First-principles data

Formula, Space group, Theory, Compression modulus [GPa]
ordered W0.875Mo0.125, Im-3m, DFT (PBEsol), 319
PdY3Ge3, C2/m, r2SCAN meta-GGA, 93